{"formula": "orthorhombic RbI3", "sg": "Pnma, No. 62", "case": "V_{Rb}, in equilibrium with the host's decomposition products", "xc": "r2SCAN+rVV10 with HSE06 band edges", "formation energy at the VBM for charge state +1 [eV]": 0.82, "formation energy at the VBM for charge state 0 [eV]": 0.97, "formation energy at the VBM for charge state -1 [eV]": 1.75}
{"formula": "chalcopyrite CuBS2", "case": "Si_{B}, Δμ at the growth limit of lowest defect ΔHf", "xc": "r2SCAN with HSE06 band edges", "formation energy at the VBM for charge state +1 [eV]": 0.18, "formation energy at the VBM for charge state 0 [eV]": 2.75, "formation energy at the VBM for charge state -1 [eV]": 5.05}
{"formula": "orthorhombic MoCu2O4", "sg": "Fddd, No. 70", "case": "Ta_{Mo}, Δμ at the growth limit of lowest defect ΔHf", "xc": "r2SCAN with HSE06 band edges", "formation energy at the VBM for charge state 0 [eV]": 2.29, "formation energy at the VBM for charge state -1 [eV]": 2.43}
{"formula": "monoclinic CdCu2GeSe3S", "sg": "Cm, No. 8", "case": "In_{Cd}, Δμ at the growth limit of lowest defect ΔHf", "xc": "r2SCAN with HSE06 band edges", "formation energy at the VBM for charge state +1 [eV]": -0.23, "formation energy at the VBM for charge state 0 [eV]": 0.78}
{"formula": "monoclinic CaS2C2N2", "sg": "C2/c, No. 15", "case": "H_{i}, Δμ at the growth limit of lowest defect ΔHf", "xc": "r2SCAN with HSE06 band edges", "formation energy at the VBM for charge state +1 [eV]": -0.07, "formation energy at the VBM for charge state 0 [eV]": 1.81, "formation energy at the VBM for charge state -1 [eV]": 4.26}
{"formula": "zinc-blende CdTe", "sg": "F-43m, No. 216", "case": "Ru_{Cd}, Δμ at the growth limit of lowest defect ΔHf", "xc": "r2SCAN+rVV10 with HSE06 band edges", "formation energy at the VBM for charge state +2 [eV]": 1.69, "formation energy at the VBM for charge state +1 [eV]": 1.94, "formation energy at the VBM for charge state 0 [eV]": 2.64, "formation energy at the VBM for charge state -1 [eV]": 3.74, "formation energy at the VBM for charge state -2 [eV]": 6.11}
{"formula": "BaYCuSe3", "sg": "Cmcm", "case": "Mg on Y's site, in the growth that favours it most", "xc": "r2SCAN+rVV10 with HSE06 band edges", "formation energy at the VBM for charge state 0 [eV]": 0.83, "formation energy at the VBM for charge state -1 [eV]": 0.87}
{"formula": "hexagonal Sr3SbBO3", "sg": "P6_3/mmc, No. 194", "case": "F_{O}, Δμ at the growth limit of lowest defect ΔHf", "xc": "r2SCAN with HSE06 band edges", "formation energy at the VBM for charge state +1 [eV]": 0.06, "formation energy at the VBM for charge state -1 [eV]": 4.93}
{"formula": "K-phase YSiO2N", "sg": "C2/c, No. 15", "case": "O_{N}, at (0.1, 0.34, 0.12), Wyckoff 8f, defect E_form minimized over allowed chemical potentials", "xc": "r2SCAN with HSE06 band edges", "remark": "By its imaginary polar vibration the perfect crystal would distort at 0 K, and these numbers are for the undistorted form", "formation energy at the VBM for charge state +1 [eV]": -2.94, "formation energy at the VBM for charge state -1 [eV]": 6.29}
{"formula": "orthorhombic Ca2BiO6As", "sg": "Cmc2_1, No. 36", "case": "Si_{As}, Δμ at the growth limit of lowest defect ΔHf", "xc": "r2SCAN with HSE06 band edges", "remark": "further charges may be stable", "formation energy at the VBM for charge state 0 [eV]": 1.04, "formation energy at the VBM for charge state -1 [eV]": 2.03}
{"formula": "monoclinic Al7YN8", "sg": "Cm, No. 8", "case": "Y_{Al}, Wyck. 2a, frac. coords. 0.1 0 0.67, most defect-favoring growth limit", "xc": "r2SCAN with HSE06 band edges", "formation energy at the VBM for charge state 0 [eV]": 1.09, "formation energy at the VBM for charge state -1 [eV]": 5.99}
{"formula": "monoclinic In2BaO4", "sg": "P2_1/m, No. 11", "case": "V_{In}, Wyckoff position 2e (0.84, 0.25, 0.89), at the chemical potential limit most favorable to the defect", "xc": "r2SCAN with HSE06 band edges", "formation energy at the VBM for charge state +3 [eV]": 2.86, "formation energy at the VBM for charge state +2 [eV]": 3.04, "formation energy at the VBM for charge state +1 [eV]": 3.67, "formation energy at the VBM for charge state 0 [eV]": 4.53, "formation energy at the VBM for charge state -2 [eV]": 7.46, "formation energy at the VBM for charge state -3 [eV]": 9.28}